| compound | symmetry | system | method | remark | result |
|---|---|---|---|---|---|
| SiO2 on (110) silicon | - | O atom (bonded to 2 Si at 1.62 to 1.67 Å with an angle of 128°; 5.7 Å from the defect's centre; 1.0 Å into the amorphous SiO2 from the interface) at interstitial H (charge -1; 4.5 Å into the Si from the interface) in a stack | PBEsol ΔSCF on HSE06 geometries | atoms' shifts narrowly missed their lab check; one small model of the interface | core-level O 1s binding-energy shift (relative to the mean line inside the amorphous SiO2 without the defect) -1.30 eV; initial-state part of the O 1s shift (relative to the mean line inside the amorphous SiO2 without the defect) -0.24 eV; final-state (screening) part of the O 1s shift (relative to the mean line inside the amorphous SiO2 without the defect) -1.06 eV |
| pristine W(110) | - | reaction BuSH → SBu* + H* (by S-H scission; BuSH = butanethiol), 1.13 nm² surface unit cell, gas-phase pressure of 10 Pa | transition-state theory on optB88-vdW//r²SCAN+rVV10 | r2SCAN+rVV10 missed its lab check on sticking probabilities; an upper limit; no saddle was found | log10 of the reaction probability per collision (250 °C) 0.0 |
| substitutional Zr on the Mo site next to S vacancy in freestanding 2H-MoS2 monolayer | - | - | HSE06 | such sites, shapes and spins missed their lab check | distance from the Zr atom to its nearest neighbour, S (charge +1) 2.47 Å; Bader charge of the Zr atom (charge +1) 1.88 e; distance from the Zr atom to its nearest neighbour, S (charge 0) 2.46 Å; Bader charge of the Zr atom (charge 0) 1.85 e; net spin moment (charge -1) 1 μB; distance from the Zr atom to its nearest neighbour, S (charge -1) 2.48 Å |
| an antiparallel bilayer of GaSe sliding from AbbA BaaB to AbbA CbbC stacking | - | sites lettered from the bottom, anions in capitals | LDA | not checked against measurements | lattice constant (fixed at the lone layer's) 3.706 Å; sliding barrier (out of AbbA BaaB stacking) 14.32 meV per unit cell; sliding barrier per area (out of AbbA BaaB stacking) 1.204 meV/Å²; sliding barrier (out of AbbA CbbC stacking) 13.92 meV per unit cell; peak interlayer shear stress (out of AbbA BaaB stacking) 268 MPa |
| water attack facilitated by H3PO4(aq) on the SiN_x model cluster Si(NH2)F2-N(SiH3)2 with rupture of the Si–N bond | - | 3 additional explicit water molecules, 1 M etchant, associative mechanism | LC-ωPBE-D3(BJ)/SMD//B3LYP-D4 | this method missed its lab check; in ωB97M-V/SMD it lies below a neighboring minimum, so is no barrier from that side | Gibbs energy of the first transition state relative to the separated reactants (Si-O forms, 25 °C) 32.6 kJ/mol; Gibbs energy of the second transition state relative to the separated reactants (H transfer, 25 °C) 6.1 kJ/mol |
| amorphous Al2O3 film on amorphous InGaZn4O7 | - | Zn atom (bonded to 3 O at 1.86 to 1.93 Å; 3.3 Å from the defect's centre; 1.6 Å into the amorphous InGaZn4O7 from the interface) at an O vacancy with 2 N in place of 2 O beside it (charge 0; 1.3 Å into the amorphous Al2O3 from the interface) in a stack | r²SCAN ΔSCF on HSE06 geometries | atoms' shifts narrowly missed their lab check; one small model of the interface; includes a wider rearrangement of the stack; atoms move off their sites | core-level Zn 2p binding-energy shift (relative to the mean line inside the amorphous InGaZn4O7 without the defect) 0.58 eV |
| Ta at the coincidence interface of Ru(0001) with O-terminated α-quartz SiO2(0001) | - | one solute atom per 0.82 nm², matched at 13:4 surface cells, rotated by 13.9°, SiO2 strained by -0.9% and -0.9% | RPBE | not checked against measurements; an idealized interface, with no sites tried inside the SiO2; a lower, rearranged form isn't counted | segregation energy from a substitutional site in bulk Ru (negative if bound) (most stable site) -1.96 eV |
| Nb | - | gallium-vacancy complex (V_{Nb}–Ga_{Nb}), minimum-energy geometry along the jump path | PBEsol | this method missed its lab check | relaxation volume -11.2 Å³ |
| indium zinc oxide (amorphous, 1 In per 5 Zn) | - | Zn atom (with a share of the trapped electrons; neighbours O at 1.96 and 1.96 Å; nearest metal Zn at 2.47 Å; 1.36 Å from the defect) at an O vacancy (charge 0; the missing O was bonded to 4 Zn; nearest metals Zn at 1.4 Å, Zn at 1.7 Å, Zn at 2.1 Å, Zn at 2.5 Å and Zn at 3.6 Å) | r²SCAN ΔSCF | not checked against measurements; a learned potential made the glass | core-level Zn 2p binding-energy shift (relative to its element's mean in the defect-free film) 0.73 eV |
| CH3CO adsorbed on Al/Co-terminated CoAl(110) | - | - | RPBE//rev-vdW-DF2 | the same calculation in rev-vdW-DF2 missed its lab check | formation energy (against CH4(g), H2O(g) and H2(g)) 2.22 eV |
| SiF(ads) on Mo(111) | - | slab area 1.2 × 10⁻¹⁴ cm² per cell | rev-vdW-DF2 | a forced packing, past saturation | work function (13.3 per nm²) 6.20 eV; mean Bader charge per adsorbate (13.3 per nm²) -0.15 e |
| gas-phase dissociative electron attachment e⁻ + SiEt(NMe2)3 → Si(NMe2)3⁻ + C2H5 | - | - | ωB97M-V//ωB97X-D3(BJ) | not checked against measurements | thermochemical threshold energy at 0 K 2.71 eV |
| amorphous multicomponent oxide with In, Ga and Zn cations in a mole ratio of 5:1:6 | - | O atom (bonded to 2 In and 2 Zn; 3.06 Å from the defect) at an O vacancy (charge 0; the missing O was bonded to 1 In, 1 Ga and 1 Zn; nearest metals Zn at 1.5 Å, Ga at 1.7 Å, In at 2.7 Å, Zn at 3.2 Å and Zn at 3.4 Å) | r2SCAN | not checked against measurements; a learned potential made the glass; it may ionize in a larger cell; with the core hole its sign may differ | initial-state O 1s binding-energy shift (relative to its element's mean in the defect-free film) 0.11 eV; initial-state O 1s binding-energy shift (relative to the same atom without the defect) -0.06 eV |
| InGaZnO4 | P2/m, No. 10 | oxygen–silicon complex (O_{i}–Si_{Ga}), Ga and Zn arranged in rows, defect charge 0, total spin 1/2, approximate point group C1 | r²SCAN on HSE06 geometries | this charge is never the stable one | net spin on all the Ga atoms 0.00 electrons; net spin on all the In atoms 0.00 electrons; net spin on all the O atoms 1.00 electrons; net spin on all the Si atoms -0.01 electrons; net spin on all the Zn atoms 0.01 electrons |
| Cu2O(100) surface bearing 5.6 bridging OH groups per nm², representing the native oxide of copper | - | reaction [C5H7O2]* + Ru(tmm)(CO)3 → [C5H7O2]Ru(tmm)(CO)2* + CO (Ru(tmm)(CO)3 = tricarbonyl(trimethylenemethane)ruthenium) at a full inhibitor layer of acetylacetone (enol) (bound by Hacac + OH* → C5H7O2* + H2O; 2.8 per nm²), 1.43 nm² surface unit cell, gas-phase pressure of 10 Pa | transition-state theory on optB88-vdW//r²SCAN+rVV10 | not checked against measurements; an unconfirmed saddle; with estimated vibrations | Arrhenius activation energy of the reaction from the adsorbed state (250 °C) 2.12 eV; log10 of the rate constant of the reaction from the adsorbed state in s⁻¹ (250 °C) -8.1; log10 of the reverse rate constant in s⁻¹ (250 °C) 4.7; log10 of the reaction probability per collision (250 °C) -21.3 |
| gas-phase dissociative electron attachment e⁻ + InCl2(Me-amd) → InCl(Me-amd)⁻ + Cl | - | Me-amd: N,N'-dimethylacetamidinato | r²SCAN-D4//ωB97X-D3(BJ) | not checked against measurements | thermochemical threshold energy at 0 K 1.83 eV |